First-principles data

With HSE06, we obtain for Gd3C (Immm, #71) a calculated band gap of 0.0 eV.

Calculations on MgCdS2 (Pmmn) with r²SCAN0 yield a calculated band gap of 3.2 eV.

Calculations on ZnGa2Se4 (P-42m) with evGW0@r²SCAN yield a calculated band gap of 2.5 eV. Measurements on ZnGa2Se4 (phase not stated) find a band gap of 2.2 eV (298 K, approximate; structure uncertain).

With Hartree-Fock, we obtain for MgCdHg2S4 (P3m1, #156) a calculated band gap of 7.5 eV.

Calculations on In5Ga2P5As2 (R3m, #160) (under 3 GPa) with evGW0@r²SCAN yield a calculated band gap of 1.2 eV.

With MS1, we obtain for GeCdSn2SbAs3 (Cm, #8) a calculated band gap of 0.0 eV.

With PBEsol, we obtain for RhCu2Al4 (Cmmm, #65) a calculated band gap of 0.0 eV.

With HSE06, we obtain for La3Y2Si2O12 (C2/m, #12) a calculated band gap of 0.0 eV.